Simulation summary

Rh(CH2CCH2)(CO)2/RhSi(011) (MnP-type, Si-terminated, axes b < a < c) / rev-vdW-DF2 (remark: this method missed its lab check) / formation energy relative to Rh(s), CH4(g), H2O(g) and H2(g) 5.02 eV
COOH surface species on an WSi2(112) slab (tetragonal, Si-terminated) / rev-vdW-DF2 (remark: this method missed its lab check) / ΔE_form with H2O, CH4 and H2 gases as the energy reference 1.29 eV